- (010)-oriented ZnAuGe2 surface [Pmn2_1], t_film = 13.0 Å: PBE electronic density of states near the Fermi level (within about 0.2 eV) 0.332 states/eV per atom
- (001)-oriented anatase-type IrO2 surface, t_film = 9.6 Å: PBEsol electronic density of states near the Fermi level (within about 0.2 eV) 0.768 states/eV per atom